With DFT-PBEsol, we obtain for V8Pt (I4/mmm) a volume of 13.1 Å³ per atom.